With r2SCAN with HSE06 band edges, we obtain for the ScIr2–GaN (000-1) interface (remark: this method failed its lab check) an Ec − EF at the interface of -0.69 eV and an EF − Ev at the interface of 3.84 eV.
Calculations on hexagonal Ho (10-11)/α-Ta (110) with r2SCAN+rVV10 yield a W_sep of 3.08 J/m², a shortest distance across the interface of 2.97 Å and a V_CPD of -1.68 eV.